formula & system & method & remark & result \\
\hline
β-Si3N4(0001) with a mixed termination of 6.0 NH and 6.0 Cl per nm² & etch step (*N)2(*NH)SiCl + H2O(g) → (*N)2SiCl(OH)···*NH2 (H2O adding across the Si-N back bond (to *NH)), computational cell spanning 1.50 nm² in the surface plane & HSE06-D3(BJ)//r2SCAN+rVV10 with a CCSD(T) cluster correction & not checked against measurements & ΔE_ads prior to reaction (< 0 when bound) -0.15 eV \\
(2×1) phase of H-covered Ge(001) & reaction Si2H6(g) + H* → Si2H5* + H2(g) (exchange with a surface group; the molecule's Si atom gives one of its own H atoms to the leaving group, and takes the surface's) at a surface Sn atom next to Ge, cell cross-section 2.56 nm² parallel to the surface & RPBE//r2SCAN+rVV10 & not checked against measurements & adsorption energy of the reactant before it reacts (negative values mean binding) 0.34 eV; net reaction energy including product desorption, from separated reactants to separated products -0.11 eV; product-complex energy relative to the separated reactants (products adsorbed, not yet desorbed) -0.05 eV; product desorption energy -0.06 eV \\
Si(001)-2×1 with H termination & reaction GeCl4(g) + H* → GeCl3* + HCl(g) (exchange with a surface group; the two bonds swap partners) at a surface Ge atom next to Ge, calculated in a cell of 2.36 square nanometers & RPBE//r2SCAN+rVV10 & not checked against measurements & ΔE_ads of the pre-reaction complex (negative when bound) 0.31 eV; reaction energy after byproduct desorption, relative to the separated reactants 0.06 eV \\
α-Al2O3(0001) bearing 15.3 bridging OH per nm² (hydroxylated) & reaction O-AlMeCl* + O → O-AlCl(CH2)* + OH (hydrogen abstraction by a radical; following O-H* + AlMe2Cl → O-AlMeCl* + CH4; the grafted Al is bonded to one O and two OH of the surface), calculated in a cell of 1.37 square nanometers & HSE06-D3(BJ)//r2SCAN+rVV10 & not checked against measurements; no other adsorption site was searched & ΔE_ads of the pre-reaction complex (negative when bound) -0.32 eV \\
α-cristobalite SiO2(101) surface with 4.9 single silanol groups/nm² & reaction O-AlMe2* + MeOH → O-AlMe(OMe)* + CH4 (co-reactant's ligand exchange; following O-H* + AlMe3 → O-AlMe2* + CH4; the grafted Al is bonded to one O and one OH of the surface), calculated in a cell of 1.63 square nanometers & RPBE//r2SCAN+rVV10 & not checked against measurements & ΔE_ads of the pre-reaction complex (negative when bound) -0.42 eV; reaction energy after byproduct desorption, relative to the separated reactants -1.18 eV; E(separated products) − E(separated reactants) at the best site found -1.71 eV; reaction energy ΔE from non-interacting reactants to adsorbed products, desorption not included -1.03 eV; gaseous product desorption energy -0.15 eV \\
Si(100)-(2×1), with one Cl on each dimer atom & etch step (*Si)2(*SiCl)SiCl + Cl(g) → (*Si)(*SiCl)SiCl2 + *Si• (Cl• breaking the Si-Si back bond), 1.18 nm² cell & RPBE//r2SCAN+rVV10 & not checked against measurements; without the halogen atom's spin-orbit coupling & ΔE_ads before reaction (negative if bound) -0.15 eV \\
OH/H-terminated AlN(10-10), with one OH per surface Al and one H per surface N & reaction O-H* + Ti(NMe2)4 → O-Ti(NMe2)3* + HNMe2 (first ligand exchange), cell cross-section 0.93 nm² parallel to the surface & r2SCAN+rVV10 & not checked against measurements & adsorption energy of the reactant before it reacts (negative values mean binding) -1.06 eV \\
LaF3(0001) & ligand transfer F* + SiHCl(CH3)2 → H* + SiFCl(CH3)2, which hands H to a top La atom (originally bonded to 9 F), simulation cell with a 1.33 nm² cross-section parallel to the surface & rev-vdW-DF2//r2SCAN+rVV10 & not checked against measurements & ΔE_ads before reaction (negative if bound) -0.48 eV; reaction energy ΔE = E(separated products) − E(separated reactants) 1.01 eV; final-state energy before desorption, relative to the separated reactants 0.47 eV; E_des of the gaseous product 0.54 eV \\
MgF2(110) & ligand transfer F* + SOCl2 → Cl* + SOFCl, which hands Cl to a top Mg atom (originally bonded to 5 F), simulation cell with a 1.58 nm² cross-section parallel to the surface & ωB97M-V//r2SCAN+rVV10 & not checked against measurements & ΔE_ads before reaction (negative if bound) -1.15 eV; final-state energy before desorption, relative to the separated reactants -0.14 eV; overall reaction energy for the lowest-energy surface structure found, separated reactants to separated products 0.66 eV \\
bare wurtzite ZnO(10-10) & reaction SiH2Cl2 → SiH2Cl* + Cl* (dissociative adsorption), 1.34 nm² cell & RPBE//r2SCAN+rVV10 & not checked against measurements; includes a rearrangement of the surface & ΔE_ads of the pre-reaction complex (negative when bound) -1.56 eV \\
otherwise H-covered 4H-SiC(0001) & reaction PH3(g) → PH2* + H* (dissociative adsorption) at two neighbouring top atoms (bare Si and bare Si), cell cross-section 0.98 nm² parallel to the surface & RPBE//r2SCAN+rVV10 & not checked against measurements; its electronic state is in doubt & adsorption energy of the reactant before it reacts (negative values mean binding) -0.49 eV; reaction energy ΔE, separated reactants → product -2.55 eV \\
bare Au(111) & reaction AlMe3 → AlMe2* + Me* (dissociative adsorption), 1.16 nm² cell & rev-vdW-DF2//r2SCAN+rVV10 & not checked against measurements & adsorption energy of the reactant before it reacts (negative values mean binding) -0.72 eV; reaction energy ΔE, separated reactants → product -0.85 eV \\
fluorinated (110) surface of rutile TiO2 carrying 5.2 F/nm² in terminal positions and 5.2 F/nm² in bridging positions & etch step *TiF + HF(g) → *TiF-F + H (on 1 O) (HF splitting its H-F bond), simulation cell with a 1.15 nm² cross-section parallel to the surface & rev-vdW-DF2//r2SCAN+rVV10 & not checked against measurements; sensitive to the slab's thickness; the surface is metastable, as it has a lower form & ΔE_ads before reaction (negative if bound) -0.20 eV; ΔE_rxn (separated reactants → product) 0.73 eV \\
fluorinated bixbyite In2O3(111), with 3.4 F per nm² & ligand transfer F* + SnCl4 → Cl* + SnFCl3, which hands Cl to a top In atom (originally bonded to 3 O and 3 F), 1.78 nm² cell & RPBE//r2SCAN+rVV10 & not checked against measurements; the reagent may bind far more strongly at the surface's O & ΔE_ads before reaction (negative if bound) 0.14 eV \\
LiF(100) & ligand transfer F* + Si(CH3)4 → CH3* + SiF(CH3)3, which hands CH3 to a top Li atom (originally bonded to 5 F), simulation cell with a 1.18 nm² cross-section parallel to the surface & ωB97M-V//r2SCAN+rVV10 & not checked against measurements & ΔE_ads before reaction (negative if bound) -0.31 eV; reaction energy ΔE = E(separated products) − E(separated reactants) 1.93 eV; final-state energy before desorption, relative to the separated reactants 2.61 eV \\
amorphous Si2N2O surface with 1.7 NH2/nm², 3.4 OH/nm² and 3.4 NH/nm² & etch step (*N)(*O)2Si(OH) + H2O(g) → (*O)2Si(OH)2 + *NH (H2O breaking the Si-N back bond, with a neighbouring group of the surface as the proton's relay), initial coordination shell of the reacting Si: 3 O at 1.62, 1.63 and 1.63 Å plus 1 N at 1.71 Å, scissile bond 1.71 Å, supercell area 1.18 nm² & RPBE//r2SCAN+rVV10 & not checked against measurements; one patch of a glass that a learned potential made; one site of one small amorphous model; the surface is metastable, as it has a lower form & ΔE_ads prior to reaction (< 0 when bound) -0.43 eV \\
bare Co(0001) & reaction TaCl5 → TaCl4* + Cl* (dissociative adsorption), 0.84 nm² cell & rev-vdW-DF2//r2SCAN+rVV10 & not checked against measurements & adsorption energy of the reactant before it reacts (negative values mean binding) -2.66 eV; reaction energy ΔE, separated reactants → product -2.94 eV; energy change from the separated reactants to the product, at the best site located -3.16 eV \\
GaN (10-10) surface, otherwise clean & reaction NH3(g) + CH3* → NH2* + CH4(g) (exchange with a surface group; the molecule's H atom bonds to the surface group's C atom, and the rest of the molecule stays on the surface) at a surface In atom next to N, with an H-terminated N neighbour, 1.32 nm² supercell & rev-vdW-DF2//r2SCAN+rVV10 & not checked against measurements & adsorption energy of the reactant before it reacts (negative values mean binding) -1.47 eV; net reaction energy including product desorption, from separated reactants to separated products -0.67 eV; product-complex energy relative to the separated reactants (products adsorbed, not yet desorbed) -0.86 eV; product desorption energy 0.20 eV \\
OH-terminated amorphous InGaZnO4 (6.9 OH nm⁻²) & reaction O-H* + W(NtBu)2(NMe2)2 → O-W(NtBu)2(NMe2)* + HNMe2 (first ligand exchange), calculated in a cell of 1.16 square nanometers & rev-vdW-DF2//r2SCAN+rVV10 & not checked against measurements; one patch of a glass that a learned potential made & ΔE_ads of the pre-reaction complex (negative when bound) -1.13 eV; reaction energy after byproduct desorption, relative to the separated reactants -1.06 eV; E(separated products) − E(separated reactants) at the best site found -1.35 eV; reaction energy ΔE from non-interacting reactants to adsorbed products, desorption not included -1.66 eV; gaseous product desorption energy 0.59 eV \\
hydrogen-terminated germanium (110) with one Ge-H bond per top-layer atom & etch step (*Ge)(*GeH)2GeH + H2(g) → (*GeH)2GeH2 + *GeH (H2 breaking the Ge-Ge back bond), computational cell spanning 1.36 nm² in the surface plane & HSE06-D3(BJ)//r2SCAN+rVV10 & not checked against measurements & ΔE_ads prior to reaction (< 0 when bound) -0.05 eV; ΔE (separated reactants → product) 0.62 eV \\
otherwise clean GaAs(001)-β2(2×4) surface & reaction PH3(g) + Cl* → PH2* + HCl(g) (exchange with a surface group; the molecule's H atom bonds to the surface group's Cl atom, and the rest of the molecule stays on the surface) at a surface Ga atom at the trench's edge, with an H-terminated As neighbour, 2.55 nm² supercell & ωB97M-V//r2SCAN+rVV10 & not checked against measurements & adsorption energy of the reactant before it reacts (negative values mean binding) -0.95 eV; net reaction energy including product desorption, from separated reactants to separated products 1.36 eV; energy of the separated products relative to the separated reactants, at the best site found 0.66 eV; product-complex energy relative to the separated reactants (products adsorbed, not yet desorbed) 0.78 eV; product desorption energy 0.58 eV \\
H-covered diamond(110) & reaction CH3(g) + H* → CH4(g) (abstraction by a radical) at a surface C atom, 1.07 nm² cell & ωB97M-V//r2SCAN+rVV10 with a CCSD(T) cluster correction & not checked against measurements & adsorption energy of the reactant before it reacts (negative values mean binding) -0.15 eV; net reaction energy including product desorption, from separated reactants to separated products -0.35 eV; product-complex energy relative to the separated reactants (products adsorbed, not yet desorbed) -0.52 eV; product desorption energy 0.18 eV \\
ZnF2(110) with a single ZnF2 unit added & ligand transfer F* + BCl3 → Cl* + BFCl2, which hands Cl to the added Zn atom (originally bonded to 5 F), simulation cell with a 1.65 nm² cross-section parallel to the surface & rev-vdW-DF2//r2SCAN+rVV10 & not checked against measurements & ΔE_ads before reaction (negative if bound) -1.34 eV; final-state energy before desorption, relative to the separated reactants -1.36 eV; overall reaction energy for the lowest-energy surface structure found, separated reactants to separated products -0.99 eV \\
unpassivated GaN(10-10) surface & etch step SOCl2(g) → Cl (on 1 Ga) + SOCl (on 1 Ga and 1 N) (SOCl2 breaking its S-Cl bond), computational cell spanning 0.99 nm² in the surface plane & r2SCAN+rVV10 & not checked against measurements & ΔE_ads prior to reaction (< 0 when bound) -0.78 eV \\
InSb (110) surface, otherwise clean & reaction AsH3(g) + Cl* → AsH2* + HCl(g) (exchange with a surface group; the molecule's H atom bonds to the surface group's Cl atom, and the rest of the molecule stays on the surface) at a surface In atom, with an H-terminated Sb neighbour, 1.80 nm² supercell & HSE06-D3(BJ)//r2SCAN+rVV10 & not checked against measurements & adsorption energy of the reactant before it reacts (negative values mean binding) -0.85 eV; net reaction energy including product desorption, from separated reactants to separated products 0.39 eV; product-complex energy relative to the separated reactants (products adsorbed, not yet desorbed) 0.14 eV; product desorption energy 0.24 eV \\
(110) surface of GaP, otherwise clean & reaction AsH2C(CH3)3(g) + Cl* → AsHC(CH3)3* + HCl(g) (exchange with a surface group; the molecule's H atom bonds to the surface group's Cl atom, and the rest of the molecule stays on the surface) at a surface Ga atom, a neighbouring P is H-terminated, 1.25 nm² supercell & HSE06-D3(BJ)//r2SCAN+rVV10 & not checked against measurements & ΔE_ads of the pre-reaction complex (negative when bound) -1.36 eV; reaction energy after byproduct desorption, relative to the separated reactants 0.59 eV \\
clean InP(110) & reaction SbH3(g) → SbH2* + H* (dissociative adsorption; SbH2 goes to the In atom and H to the P atom) at two bonded surface atoms (bare In and bare P), 1.47 nm² cell & RPBE//r2SCAN+rVV10 & not checked against measurements & ΔE_ads of the pre-reaction complex (negative when bound) -0.07 eV; product energy relative to the isolated reactants -0.61 eV \\
OH-terminated amorphous HfO2 (6.7 OH nm⁻²) & reaction O-ZrCl3* + H2O → O-ZrCl2(OH)* + HCl (co-reactant's ligand exchange; following O-H* + ZrCl4 → O-ZrCl3* + HCl; the grafted Zr is bonded to one O and one OH of the surface), calculated in a cell of 1.19 square nanometers & rev-vdW-DF2//r2SCAN+rVV10 & not checked against measurements; includes a rearrangement of the surface; one patch of a glass that a learned potential made & ΔE_ads of the pre-reaction complex (negative when bound) -0.98 eV \\
uncovered TiN(100) surface & reaction WF6 → WF5* + F* (dissociative adsorption), cell cross-section 1.16 nm² parallel to the surface & r2SCAN+rVV10 & not checked against measurements; its electronic state is in doubt & adsorption energy of the reactant before it reacts (negative values mean binding) -3.66 eV \\
bare (110)-oriented rutile GeO2 surface & etch step PF3(g) → F (on 1 Ge) + PF2 (on 1 O) (PF3 breaking its P-F bond), computational cell spanning 1.07 nm² in the surface plane & r2SCAN+rVV10 & not checked against measurements; sensitive to the slab's thickness & ΔE_ads prior to reaction (< 0 when bound) -0.84 eV; ΔE (separated reactants → product) -1.51 eV \\
CuCl(110) & ligand transfer Cl* + HBr → Br* + HCl, which hands Br to a top Cu atom (originally bonded to 3 Cl), simulation cell with a 1.60 nm² cross-section parallel to the surface & HSE06-D3(BJ)//r2SCAN+rVV10 & not checked against measurements; the whole slab distorted, so it may not be the real surface & ΔE_ads before reaction (negative if bound) -0.43 eV; reaction energy ΔE = E(separated products) − E(separated reactants) -0.32 eV; final-state energy before desorption, relative to the separated reactants -0.66 eV; E_des of the gaseous product 0.34 eV \\
clean α-MoO3(010) surface & ligand transfer O* + PF5 → O-PF4* + F*, which hands F to a top Mo atom (originally bonded to 6 O), simulation cell with a 1.29 nm² cross-section parallel to the surface & RPBE//r2SCAN+rVV10 & not checked against measurements; the slab may be too thin & ΔE_ads before reaction (negative if bound) 0.27 eV \\